- monoclinic NaAlSe2 (sodium aluminum selenide) in C2/c, +0.8% biaxial strain in the (001) plane: PET-OMat-S+D3(BJ) (machine-learned potential) (remark: doubtful: it relaxed to a cell whose proportions differ from the given one's by over 8%; without LO-TO splitting) highest phonon wavenumber at q = 0 (without LO–TO splitting) 409 cm⁻¹
- tetragonal CuHfN2 (copper hafnium nitride) in I4_1/amd: HSE06 formation enthalpy -0.7 eV per atom
- tetragonal ordered PbS0.8Se0.2 in I4/mmm: PBEsol bulk modulus B 59 GPa
- rhombohedral ordered Mg0.75Cd0.25Se in R-3m: HSEsol calculated lowest direct bandgap 2.268 eV
- triclinic ordered Mo0.75W0.25O3 in P1, -3% biaxial strain in the (001) plane: PBEsol calculated bandgap 1.7 eV
- rhombohedral Y2GeSe in R-3m: HISS calculated bandgap 0.0 eV
- chalcopyrite MgSnAs2, on the lattice of CdSnAs2: r2SCAN calculated lowest direct bandgap 0.864 eV
- SrAuZn in Imma: PBEsol electron-phonon resistivity at 300 K 27 uOhm cm
- orthorhombic InGa6As5Sb2 in Imm2, -1% biaxial strain in the (001) plane: PBEsol strain energy Es 1.540 meV atom⁻¹, mean in-plane normal stress in the tension-positive convention -0.992 GPa
- body-centered tetragonal ZnO, +1.6% uniaxial strain along [001]: B1WC calculated bandgap 2.2 eV; vs experimental value: unstrained ZnO (wurtzite, P63mc): band gap 3.2 eV
- rhombohedral LaNiAgGa intermetallic in R3m: PBEsol (remark: without LO-TO splitting) highest phonon wavenumber at q = 0 (without LO–TO splitting) 203 cm⁻¹
- Rb2AgInF6 in Fm-3m: HSE06 calculated bandgap 3.9 eV
- B2 RuAl, -4.5% uniaxial strain along [111], other dimensions held: rev-vdW-DF2 (remark: without LO-TO splitting) highest phonon wavenumber at q = 0 (without LO–TO splitting) 384 cm⁻¹
- Ca2LaN2 in R-3m: HSE06+D3(BJ) (remark: without LO-TO splitting) highest phonon wavenumber at q = 0 (without LO–TO splitting) 523 cm⁻¹
- BaMnCoP2 in I-4m2: PBEsol density ρ 5.995 g/cm^3, mean distance to the closest neighbouring atom 2.412 Å, a 3.779 Å, c 12.15 Å, mean bond length between the Ba site and its 22 nearest neighbours 3.563 Å
- monoclinic AgHg2GaSeS3 in Cm: evGW@r²SCAN calculated bandgap 0.8 eV
- rhombohedral InCrO2 (indium chromium oxide) in R-3m: MACE-MPA-0 (machine-learned potential) lowest q = 0 optical phonon frequency ν_opt (minus sign if imaginary) -31.44 cm⁻¹
- rhombohedral Rh4SbAs3Se4 in R3: PBEsol calculated bandgap 0.7 eV
- triclinic Ti5Mo intermetallic in P-1: EAM (force field) (remark: without LO-TO splitting) highest phonon wavenumber at q = 0 (without LO–TO splitting) 305 cm⁻¹
- tetragonal ordered In0.8Al0.2As in I-4m2: HSE06 calculated lowest direct bandgap 0.762 eV, hole eff. mass (directional harmonic avg.) 0.111 m0
- tetragonal PbCaF4 (lead calcium fluoride) in P4/mmm: LDA formation enthalpy -3.3 eV per atom
- BaPtAu4 in Cmmm: SevenNet-0 (machine-learned potential) average volume per atom 22 Å³/atom
- CaYCo2Ge2 in P-3m1: PBEsol bulk modulus B 86 GPa
- cubic Ag4HF3 in Pm-3m: SCAN calculated bandgap 1.0 eV